Simulation summary

Compound	Symmetry	Method	Result
Eu2GdO6U	Fm-3m	r2SCAN+U shifted to the HSE06 gap	refractive index at long wavelengths 2.01; electronic permittivity 4.04; refractive index at 589 nm 2.06; Abbe number 25; onset of direct absorption at 1 per μm 3.59 eV; computed onset above band gap 0.60 eV
Ga4ScY	Immm	r2SCAN	absorption of a small sphere in water (400 to 700 nm) 13 μm²/μm³; absorption of a small sphere in water (700 to 1350 nm) 6.4 μm²/μm³